Crystal & Space group & Method & Remark & Hole mass (harmonic mean over directions) [m_e] \\
\hline
SnPbTi$_2$O$_6$ & Amm2, No. 38 & DFT-r2SCAN & - & 0.508 \\
Na2InNiF8 & P2/m & rev-vdW-DF2 & doubtful & 6.044 \\